With PBE, we obtain for TiVGe2Si2 (space group F222) a density of states within about 0.2 eV of the Fermi energy of 0.361 states/eV per atom. With PBEsol, we obtain for 18R-ZnS (space group R3m) (-1% uniaxial strain along [0001]) an electron effective mass m* of 0.17 m_0. Measurements on unstrained ZnS (phase not stated) find an electron mass of 0.28 m_e (300 K). Calculations on Ga4P2AsSb (space group Amm2) (+3% uniaxial strain along [100]) with PBE yield a strain energy per atom of 6.319 meV/atom and a σ (uniaxial, tension positive) of 2.742 GPa. With GLLB-SC, we obtain for Ga5AlAs6 (space group P3m1) a harmonic average of the effective mass of holes over crystal directions of 0.096 m_0.